With PET-OMat-S+D3(BJ) (machine-learned potential), we obtain for the (112̄0) surface plane of CuPt-ordered InGaSb₂ (t_film = 9.1 Å) a surface formation energy of 0.56 J m⁻².